DFT results

## a free-standing (001) film of 6 cation layers cut from brookite (Pbca) TiO2, indexed on a 9.2 × 5.4 × 5.1 Å cell, with 2 × (O replaced by 2 F) on each face per 50 Å² cell
one-shot HSE06 on r²SCAN+rVV10 orbitals and geometries results
remark: not checked against measurements; the k-mesh can miss a band edge
ionization potential (IP) at the face with the higher vacuum level: 8.91 eV
ionisation energy I measured to the lower of the slab's two vacuum levels: 8.65 eV

## gas-phase dissociative ionization e⁻ + W(iPr)F5 → WF5 + iPr⁺ + 2 e⁻
B2GP-PLYP-D3(BJ)//ωB97X-D3(BJ) results
remark: not checked against measurements
thermochemical reaction threshold ΔE(0 K): 9.28 eV

## WC-type tantalum nitride, averaged over orientations, single crystal with fully diffuse surfaces
r²SCAN + spin-orbit coupling + a Boltzmann size-effect model results
remark: not checked against measurements; its bulk resistivity comes from a calculation that missed its lab check
resistivity of a 5 nm wide square wire at 295 K: 1480 μΩ·cm
resistivity of a 10 nm wide square wire at 295 K: 809 μΩ·cm
resistivity of a 20 nm wide square wire at 295 K: 455 μΩ·cm
resistivity of a 50 nm wide square wire at 295 K: 223 μΩ·cm

## baddeleyite (zirconia), zirconium monovacancy, net spin 0 μB at charge -2 and 1 μB at charge -3, in a metastable form at charge -3
DFT (r2SCAN) results
remark: one charge is never the lowest (negative U); one vibration describes it poorly; the host also self-traps holes; from an extrapolated curve; such barriers missed their lab check, and real ones can be far lower
classical hole-capture energy barrier from the crossing of the configuration-coordinate curves, initial charge -3: 0.54 eV
Marcus hole-capture barrier, q = -3: 0.24 eV

## low-density amorphous InGaZnO4 (4.75 g/cm³), O atom (bonded to 2 In and 2 Zn; 2.51 Å from the defect) at an O vacancy holding two H (charge +2; as one H on metal and a hydroxyl; the missing O was bonded to 1 In and 3 Zn; nearest metals Zn at 1.9 Å, In at 1.9 Å, Zn at 2.0 Å, Zn at 3.1 Å and Zn at 3.2 Å)
DFT (r2SCAN) results
remark: not checked against measurements; a learned potential made the glass; without the cell's charged background, about 0.2 eV higher per unit of positive charge; with the core hole its sign may differ
initial-state O 1s binding energy relative to the average for oxygen in the defect-free film: 0.07 eV
change in the atom's initial-state O 1s binding energy on introducing the defect: 0.29 eV

## bare Ru(0001) versus amorphous SiO2 with 4.1 OH per nm², initial uptake of (1,3-cyclohexadiene)(p-cymene)ruthenium after the inhibitor acetic acid (100 Pa; a layer with a one-molecule gap in each cell wherever it stays), precursor at 10 Pa
transition-state theory on optB88-vdW//r²SCAN+rVV10 (no better than guessing on published processes) results
remark: r2SCAN+rVV10 missed its lab check on sticking probabilities; first steps on ideal surfaces, not a film's selectivity; one patch of a glass that a learned potential made; the limits are for a further step that takes 1 s or no time; the slab has a lower form; this approach missed its lab check on selectivity; uptake on Ru(0001) is rough; uptake on SiO2 is rough
lower bound on the uptake rate on Ru(0001) relative to that on SiO2 at 150 °C, as log10: -16.9
upper bound on log10 of the uptake-rate ratio, Ru(0001) to SiO2, at 150 °C: -4.0

## WCl⁺ + Br + 2e⁻ channel in electron ionization of gaseous WClBr
ωB97M-V//ωB97X-D3(BJ) results
remark: not checked against measurements; a ground state's spin is unsure
thermochemical reaction threshold ΔE(0 K): 11.76 eV

## the Σ3 (55-1)/(117)[1-10] asymmetric tilt grain boundary in fcc Cu
r²SCAN + Landauer transport results
remark: this method missed its lab check
Sharvin-corrected specific resistance: 0.105 fΩ m²
average probability that an electron coming from the (55-1) grain is reflected: 12.4 %
average probability that an electron coming from the (117) grain is reflected: 9.11 %
areal Landauer conductance: 1.022 ×10¹⁵ S/m²